DFT results

r2SCAN meta-GGA gives LiGa$_{2}$AsS$_{2}$ (space group I$\bar{4}$m2, No. 119) a net magnetic moment of 0.00 μB per atom. HSE06 hybrid DFT predicts that Cd$_{2}$SeS (space group P$\bar{4}$m2, No. 115) has a computed least direct gap of 1.72 eV.